We ran HSE06 on r²SCAN+rVV10 geometries on monoclinic Hf0.5Zr0.5O2, space group P21/c, with Ti substituted on 18.8% of the cation sublattice (relaxed lattice parameters and positions (zero stress), one Hf13Zr13Ti6O64 SQS, no configurational averaging) (remark: not checked against measurements) and found that its ΔE vs. Pca2_1 is -77.3 meV per formula unit.
We ran detailed balance with unit sticking on r²SCAN+rVV10//rev-vdW-DF2 on HI adsorbed on the Si-terminated HfSi(210) surface (b < c < a) (remark: the same calculation in rev-vdW-DF2 missed its lab check on binding energies) and found that its log10(k_d/s⁻¹) for desorption at 200 °C is 7.2, its log10(k_d/s⁻¹) for desorption at 300 °C is 8.5 and its log10(k_d/s⁻¹) for desorption at 400 °C is 9.4.
When anatase-type TiO2 containing 2 interstitial H and 2 Ti-site In for every 8 formula units (most stable configuration found, cell and ions fully relaxed, P1 symmetry, ideal anatase axes (a ≤ b), single-domain response at fixed strain, T = 0 K) is calculated with LDA (remark: the same calculation in r2SCAN+rVV10 missed its lab check), the avg. static dielectric constant κ is 32.4, the static dielectric constant along a is 28.0, the static dielectric constant along b is 49.3 and the static permittivity parallel to the c axis is 19.7.
We ran HSE06 on a Fe substitutional on C (FeC) in β-SiC (charge state +1, 1 unpaired electron, off-center Fe, resembling a vacancy-interstitial pair) (remark: from a small supercell, whose images affect the defect strongly) and found that its distance r(Fe–Si) to the 2 nearest Si atoms adjacent to Fe or to its site before relaxation is 2.09 Å, its Fe–Si stretching force constant for the 2 nearest Si atoms among the neighbors of Fe and of its initial site is 15.3 eV/Å², its iron–silicon separation (3rd closest Si atom neighbouring Fe or its initial position) is 2.12 Å, its Fe–Si stretching force constant for the 3rd nearest Si among the neighbors of Fe and of its initial site is 12.6 eV/Å², its distance r(Fe–C) to the 2 nearest C atoms adjacent to Fe or to its site before relaxation is 2.20 Å and its Fe–C stretching force constant for the 2 nearest C atoms among the neighbors of Fe and of its initial site is 3.7 eV/Å².
We ran CCSD(T)//ωB97X-D3(BJ) on the gas-phase dissociative ionization e⁻ + CoFCl2 → CoCl2 + F⁺ + 2 e⁻ (remark: not checked against measurements) and found that its thermodynamic threshold (T = 0 K) is 20.22 eV.
We ran ωB97M-V without VV10//ωB97X-D3(BJ) on gaseous ZnH(NiPr2) (name: (diisopropylamido)hydridozinc) (remark: not checked against measurements) and found that its isotropic static electronic polarizability is 16.4 Å^3.
When the gas-phase dissociative electron attachment e⁻ + HOI → IO + H⁻ is calculated with r²SCAN-D4//ωB97X-D3(BJ) (remark: not checked against measurements), the thermodynamic threshold (T = 0 K) is 3.20 eV.
When the aqueous reaction H2SO4 + SiF(OH)2(OSiH3) → SiF(OH)2(OS(O)2(OH)) + SiH3(OH) (undissociated molecules at 1 mol/L in pure water, no explicit solvent) is calculated with LC-ωPBE-D3(BJ)/SMD//B3LYP-D4 (remark: checked against only a few measurements), the reaction Gibbs energy Δ_rG at 25 °C is 29.4 kJ mol⁻¹.